Calculated properties

AuCa$_2$ClO$_2$ in No. 166 by DFT (r2SCAN) => nearest-neighbour Au–O distance 2.01 Å, nearest-neighbour Ca–O distance 2.24 Å, nearest-neighbour Ca–Cl distance 2.98 Å
Co$_2$Ni$_9$Zn in No. 123 by DFT (r2SCAN) => normalized volume derivative of the magnetic moment, (V/M)(dM/dV) 0.55, modulus of hydrostatic compression 209 GPa
Ca$_2$Ga$_4$Rh$_3$Zn in No. 115 by DFT (r2SCAN) => imaginary dielectric function ε$_2$ (interband only) at 3 eV 9.0, imaginary dielectric function ε$_2$ (interband only) at 5 eV 4.8
BeRa$_2$Sb$_2$ in No. 72 by r²SCAN+rVV10 => nearest-neighbour Be–Sb distance 2.63 Å, nearest-neighbour Ra–Be distance 3.43 Å